First-principles data

The reaction Ru(cymene)(chd) → Ru(cymene)* + chd* (Ru(cymene)(chd) = (1,3-cyclohexadiene)(p-cymene)ruthenium) at a full inhibitor layer of butanethiol (bound by BuSH → C4H9S* + ½ H2; 5.7 per nm²), less one molecule per cell, on bare Ru(0001) (1.57 nm² cell, gas at 10 Pa) was studied in transition-state theory on rev-vdW-DF2//r2SCAN+rVV10 (remark: not checked against measurements; from a constrained structure, not a true saddle; the final products' energy is unknown; with estimated vibrations), where its log10(r_net / s⁻¹) per site at 150 °C, competing reactions neglected equals -68.1, its log10(r_net / s⁻¹) per site at 250 °C, competing reactions neglected equals -55.6 and its log10(r_net / s⁻¹) per site at 350 °C, competing reactions neglected equals -47.1.
The reaction Hf(OtBu)4 → C16H35HfO4* + H* (by C-H scission; Hf(OtBu)4 = tetrakis(tert-butoxo)hafnium) at a full inhibitor layer of ethanol (bound by EtOH → C2H5O* + ½ H2; 6.7 per nm²) on bare W(110) (1.48 nm² cell, gas at 10 Pa) was studied in transition-state theory on r2SCAN+rVV10 (remark: not checked against measurements; a product has no bond to the surface, and might desorb; an unconfirmed saddle; assumes that the H is carried off; with estimated vibrations), where its log10(r_net / s⁻¹) per site at 150 °C, competing reactions neglected equals -27.1, its log10(r_net / s⁻¹) per site at 250 °C, competing reactions neglected equals -23.3 and its log10(r_net / s⁻¹) per site at 350 °C, competing reactions neglected equals -20.7.
Within transition-state theory on optB88-vdW//r2SCAN+rVV10, the reaction [C5H7O2]* + Hf(OiPr)4 → OiPr* + [C5H7O2]Hf(OiPr)3 (Hf(OiPr)4 = tetraisopropoxohafnium) at a full inhibitor layer of acetylacetone (enol) (bound by Hacac + NH2* → C5H7O2* + NH3; 3.4 per nm²), less one molecule per cell, on amorphous Si3N4 with 4.3 NH2 and 4.3 NH per nm² (1.16 nm² cell, gas at 10 Pa) (remark: not checked against measurements; crowded by its periodic images; its edge-sharing tetrahedra may be unusually reactive; one patch of a glass that a learned potential made; the slab has a lower form; with estimated vibrations) is found to have a log10(r_net / s⁻¹) per site at 150 °C, competing reactions neglected of -22.0, a log10(r_net / s⁻¹) per site at 250 °C, competing reactions neglected of -19.0 and a log10(r_net / s⁻¹) per site at 350 °C, competing reactions neglected of -16.9.
Within transition-state theory on HSE06-D3(BJ)//r2SCAN+rVV10, the reaction O-H* + HfI4 → O-HfI3* + HI at a full inhibitor layer of butylphosphonic acid (bound by BuPO3H2 + OH* → PC4H10O3* + H2O; 3.4 per nm²), less one molecule per cell, on amorphous SiO₂ with 4.1 OH per 100 Å² of surface (cell footprint 1.45 nm², gas pressure set to 10 Pa) (remark: not checked against measurements; an unconfirmed saddle; one patch of a glass that a learned potential made; the separated products may be too high; the slab has a lower form; with estimated vibrations) is found to have a log10(r_net / s⁻¹) per site at 150 °C, competing reactions neglected of -3.8, a log10(r_net / s⁻¹) per site at 250 °C, competing reactions neglected of -0.6 and a log10(r_net / s⁻¹) per site at 350 °C, competing reactions neglected of 1.6.
Within transition-state theory on optB88-vdW//r2SCAN+rVV10, the reaction HfCl4 → HfCl3* + Cl* at a full inhibitor layer of acetic acid (bound by AcOH → C2H3O2* + H*; 3.2 per nm²) on clean C54-TiSi₂(001) (cell footprint 1.57 nm², gas pressure set to 10 Pa) (remark: not checked against measurements; from a constrained structure, not a true saddle; the product can fall back, so it assumes a further step that takes 1 s; the slab has a lower form; with estimated vibrations) is found to have a log10(r_net / s⁻¹) per site at 150 °C, competing reactions neglected of -2.6, a log10(r_net / s⁻¹) per site at 250 °C, competing reactions neglected of -2.1 and a log10(r_net / s⁻¹) per site at 350 °C, competing reactions neglected of -2.5.
The reaction O-H* + Hf(MeCp)2Me(OMe) → O-Hf(MeCp)2Me* + MeOH (Hf(MeCp)2Me(OMe) = methoxo(methyl)bis(methylcyclopentadienyl)hafnium) at a full inhibitor layer of butanethiol (bound by BuSH + OH* → C4H9S* + H2O; 3.3 per nm²), less one molecule per cell, on amorphous HfO₂ with 6.7 OH per 100 Å² of surface (cell footprint 1.19 nm², gas pressure set to 10 Pa) was studied in transition-state theory on optB88-vdW//r2SCAN+rVV10 (remark: not checked against measurements; one patch of a glass that a learned potential made; with estimated vibrations), where its log10(r_net / s⁻¹) per site at 150 °C, competing reactions neglected equals 2.4, its log10(r_net / s⁻¹) per site at 250 °C, competing reactions neglected equals 1.8 and its log10(r_net / s⁻¹) per site at 350 °C, competing reactions neglected equals 1.0.
Within transition-state theory on optB88-vdW//r2SCAN+rVV10, the reaction Hf(NMe2)4 → C8H23HfN4* + H* (by C-H scission; Hf(NMe2)4 = tetrakis(dimethylamido)hafnium) at a full inhibitor layer of acetic acid (bound by AcOH → C2H3O* + O* + ½ H2; 3.9 per nm²) on clean (110) facet of Mo (cell footprint 1.54 nm², gas pressure set to 10 Pa) (remark: not checked against measurements; a product has no bond to the surface, and might desorb; assumes that the H is carried off; with estimated vibrations) is found to have a log10(r_net / s⁻¹) per site at 150 °C, competing reactions neglected of -3.6, a log10(r_net / s⁻¹) per site at 250 °C, competing reactions neglected of -4.1 and a log10(r_net / s⁻¹) per site at 350 °C, competing reactions neglected of -4.4.
The reaction [C4H4N]* + MoO2Cl2 → Cl* + [C4H4N]MoO2Cl at a full inhibitor layer of pyrrole (bound by pyrrole + OH* → C4H4N* + H2O; 2.7 per nm²), less one molecule per cell, on amorphous Al₂O₃ with 7.2 OH per 100 Å² of surface (cell footprint 1.11 nm², gas pressure set to 10 Pa) was studied in transition-state theory on optB88-vdW//r2SCAN+rVV10 (remark: not checked against measurements; from a constrained structure, not a true saddle; one patch of a glass that a learned potential made; the slab has a lower form; with estimated vibrations), where its log10(r_net / s⁻¹) per site at 250 °C, competing reactions neglected equals -1.6, its log10(r_net / s⁻¹) per site at 400 °C, competing reactions neglected equals -1.3 and its log10(r_net / s⁻¹) per site at 550 °C, competing reactions neglected equals -1.1.
The reaction C11H19O2* + H2O → Hthd + OH* at a full inhibitor layer of 2,2,6,6-tetramethyl-3,5-heptanedione (enol) (bound by Hthd → C11H19O2* + ½ H2; 1.3 per nm²) on clean (111) facet of Cu (cell footprint 1.48 nm², gas pressure set to 10 Pa) was studied in transition-state theory on optB88-vdW//r2SCAN+rVV10 (remark: r2SCAN+rVV10 missed its lab check on layers' densities and losses; includes a rearrangement of the surface), where its log10(r_net / s⁻¹) per site at 150 °C, competing reactions neglected equals -2.4, its log10(r_net / s⁻¹) per site at 250 °C, competing reactions neglected equals -0.9, its log10(r_net / s⁻¹) per site at 350 °C, competing reactions neglected equals 0.1 and its log10(r_net / s⁻¹) per site at 450 °C, competing reactions neglected equals 0.9.
The reaction C5H13O3Si* + H2O → C5H14O3Si + OH* at a full inhibitor layer of trimethoxy(propyl)silane (bound by Si(nPr)(OMe)3 + H* → SiC5H13O2* + CH4O; 2.0 per nm²) on amorphous TiO2 with 4.1 OH per nm² (1.46 nm² cell, gas at 10 Pa) was studied in transition-state theory on HSE06-D3(BJ)//r2SCAN+rVV10 (remark: r2SCAN+rVV10 missed its lab check on layers' densities and losses; one patch of a glass that a learned potential made; the loss may only thin the layer; the reference surface relaxed to a lower form; with estimated vibrations), where its log10(r_net / s⁻¹) per site at 150 °C, competing reactions neglected equals -9.8, its log10(r_net / s⁻¹) per site at 250 °C, competing reactions neglected equals -6.4, its log10(r_net / s⁻¹) per site at 350 °C, competing reactions neglected equals -4.2 and its log10(r_net / s⁻¹) per site at 450 °C, competing reactions neglected equals -3.0.